DFT results

We ran GGA-PBEsol on a neutral missing yttrium atom (site 2 of 3) in Y5SiSe5 (space group P-1, #2) (33-atom supercell, elemental reference states) (remark: doubtful: it relaxed to a cell whose proportions differ from the given one's by over 8%) and found that its formation energy is 4.09 eV.

When a neutral cesium-on-potassium antisite defect in CsK2Br3 (space group Immm, #71) (30-atom supercell, elemental reference states) is calculated with r2SCAN+D4, the formation energy is -0.05 eV.

When a neutral niobium-on-hafnium antisite defect in Hf2NbAl (space group Cmcm, #63) (32-atom supercell, elemental reference states) is calculated with GGA-PBEsol, the formation energy is 0.10 eV.

We ran r²SCAN on a neutral antimony-on-chlorine antisite defect (site 1 of 2) in K2NaSbCl6 (space group R3, #146) (30-atom supercell, elemental reference states) and found that its formation energy is 3.44 eV.

We ran r²SCAN on a neutral Se-on-As antisite (site 2 of 2) in Y8As4PSe3 (space group R-3m) (32-atom cell, from the pure elements) and found that its formation energy is -0.31 eV.

When a neutral missing zinc atom (site 3 of 7) in CdZn7O8 (space group P3m1, #156) (48-atom supercell, elemental reference states) is calculated with GGA-PBEsol (remark: doubtful), the formation energy is 5.69 eV.

When a neutral tellurium-on-tin antisite defect (next to 5 Se and 1 Te) in Sn2Se3Te (space group Pm, #6) (24-atom supercell, elemental reference states) is calculated with HSE06+D3(BJ) (remark: doubtful: it includes the strain energy of another functional's geometry), the formation energy is 1.24 eV.

When a neutral Ru-on-Al antisite (next to 6 Al, 2 Cu and 6 Ru) in NbRu4CuAl4 (space group Amm2) (40-atom cell, from the pure elements) is calculated with r²SCAN, the formation energy is 2.32 eV.

When a neutral oxygen interstitial defect in In5Ga3P8 (space group Cm, #8) (32-atom supercell, elemental reference states) is calculated with vdW-DF-cx (remark: doubtful: it includes the strain energy of another functional's geometry), the formation energy is -1.79 eV.

When a neutral missing sulfur atom (site 1 of 2) in Sc4S3 (space group Cmmm, #65) (Sc-rich environment, 28 atoms per supercell) is calculated with r²SCAN, the formation energy is 0.74 eV.

When a neutral missing arsenic atom (site 2 of 2) in La8As4PSe3 (space group R-3m, #166) (32-atom supercell, elemental reference states) is calculated with r2SCAN+SOC (remark: doubtful: it includes the strain energy of another functional's geometry), the formation energy is 4.56 eV.

We ran PET-MAD-S 1.6 (machine-learned potential) on a neutral Pb-on-Te antisite (next to 3 K, 1 Pb and 2 Zr) in K2PbZrTe4 (space group P2/m) (32-atom cell, from the pure elements) and found that its formation energy is 2.87 eV.

When a neutral Sn vacancy in Rb2ThSnS4 (space group P2/m) (32-atom cell, from the pure elements) is calculated with r²SCAN, the formation energy is 1.64 eV.

When a neutral sulfur-on-germanium antisite defect in Li2MgGeS4 (space group I-4, #82) (32-atom supercell, elemental reference states) is calculated with HSE, the formation energy is 4.54 eV.

We ran PET-OMAD-S (machine-learned potential) on a neutral missing sulfur atom (site 2 of 3) in Zn2SSe (space group Cm, #8) (36-atom supercell, elemental reference states) and found that its formation energy is 3.63 eV.

When a neutral copper interstitial defect in Au2SnSb2 (space group R-3m, #166) (35-atom supercell, elemental reference states) is calculated with WC (remark: doubtful: it includes the strain energy of another functional's geometry), the formation energy is 0.41 eV.